Calculated properties

Within transition-state theory on ωB97M-V//r2SCAN+rVV10, the reaction O-H* + HfCl4 → O-HfCl3* + HCl at a full inhibitor layer of acetic acid (bound by AcOH + OH* → C2H3O2* + H2O; 5.4 per nm²), less one molecule per cell, on amorphous Al2O3 with 7.2 OH per nm² (1.11 nm² cell, gas at 10 Pa) (remark: not checked against measurements; one patch of a glass that a learned potential made; the reference layer relaxed to a lower form; the slab has a lower form; with estimated vibrations) is found to have a log10(r_net / s⁻¹) per site at 150 °C, competing reactions neglected of -10.0, a log10(r_net / s⁻¹) per site at 250 °C, competing reactions neglected of -5.6 and a log10(r_net / s⁻¹) per site at 350 °C, competing reactions neglected of -2.6.
The reaction O-H* + HfCl4 → O-HfCl3* + HCl at a full inhibitor layer of butylphosphonic acid (bound by BuPO3H2 + OH* → PC4H10O3* + H2O; 3.4 per nm²), less one molecule per cell, on a-SiO₂ slab with 4.1 surface OH per nm² (cell footprint 1.45 nm², gas pressure set to 10 Pa) was studied in transition-state theory on rev-vdW-DF2//r2SCAN+rVV10 (remark: not checked against measurements; one patch of a glass that a learned potential made; the slab has a lower form; with estimated vibrations), where its log10(r_net / s⁻¹) per site at 150 °C, competing reactions neglected equals -1.0, its log10(r_net / s⁻¹) per site at 250 °C, competing reactions neglected equals 1.7 and its log10(r_net / s⁻¹) per site at 350 °C, competing reactions neglected equals 3.4.
The reaction [C4H10O3Si]H* + Hf(NMe2)4 → [C4H10O3Si]Hf(NMe2)3* + HNMe2 (Hf(NMe2)4 = tetrakis(dimethylamido)hafnium) at a full inhibitor layer of butyltrihydroxysilane (bound by Si(nBu)(OH)3 + NH2* → SiC4H11O3* + NH3; 3.4 per nm²) on a-Si₃N₄ surface bearing 4.3 NH₂ groups and 4.3 NH groups per nm² (cell footprint 1.16 nm², gas pressure set to 10 Pa) was studied in transition-state theory on rev-vdW-DF2//r2SCAN+rVV10 (remark: not checked against measurements; its edge-sharing tetrahedra may be unusually reactive; one patch of a glass that a learned potential made; the slab has a lower form; with estimated vibrations), where its log10(r_net / s⁻¹) per site at 150 °C, competing reactions neglected equals -7.9, its log10(r_net / s⁻¹) per site at 250 °C, competing reactions neglected equals -7.7 and its log10(r_net / s⁻¹) per site at 350 °C, competing reactions neglected equals -7.5.
The reaction [C5H7O2]* + Ta(NMe2)5 → NMe2* + [C5H7O2]Ta(NMe2)4* (Ta(NMe2)5 = pentakis(dimethylamido)tantalum) at a full inhibitor layer of acetylacetone (enol) (bound by Hacac → C5H7O2* + ½ H2; 2.7 per nm²) on bare tungsten(110) (cell footprint 1.48 nm², gas pressure set to 10 Pa) was studied in transition-state theory on optB88-vdW//r2SCAN+rVV10 (remark: not checked against measurements; from a constrained structure, not a true saddle; the final products' energy is unknown; with estimated vibrations), where its log10(r_net / s⁻¹) per site at 150 °C, competing reactions neglected equals -60.7, its log10(r_net / s⁻¹) per site at 250 °C, competing reactions neglected equals -50.3 and its log10(r_net / s⁻¹) per site at 350 °C, competing reactions neglected equals -43.2.
The reaction Ru(C6H6)(chd) → C12H13Ru* + H* (by C-H scission; Ru(C6H6)(chd) = (benzene)(1,3-cyclohexadiene)ruthenium) at a full inhibitor layer of aniline (bound by aniline → C6H6N* + ½ H2; 1.9 per nm²) on bare ruthenium(0001) (cell footprint 1.57 nm², gas pressure set to 10 Pa) was studied in transition-state theory on rev-vdW-DF2//r2SCAN+rVV10 (remark: not checked against measurements; a spectator ligand has slipped on or left its metal; an unconfirmed saddle; assumes that the H is carried off; the top may be a constrained point on the way into the layer; with estimated vibrations), where its log10(r_net / s⁻¹) per site at 150 °C, competing reactions neglected equals -1.1, its log10(r_net / s⁻¹) per site at 250 °C, competing reactions neglected equals -1.1 and its log10(r_net / s⁻¹) per site at 350 °C, competing reactions neglected equals -1.1.